Calculated properties

Formula	Case	Functional	Lowest Wiberg bond order from Hf to the ligand's carboxyl O	Highest Wiberg bond order from Hf to the ligand's carboxyl O	Lowest Wiberg bond order from Hf to hydroxide	Highest Wiberg bond order from Hf to hydroxide	Lowest Wiberg bond order from Hf to water	Highest Wiberg bond order from Hf to water
aqueous [Hf(C4H4O4)(OH)2(H2O)2]	octahedral, singlet, ligand bound by 2 carboxyl O; ligand, in any protonation state: succinate	ωB97M-V/SMD//B3LYP-D4 with no outer waters	0.54	0.59	0.90	0.91	0.30	0.34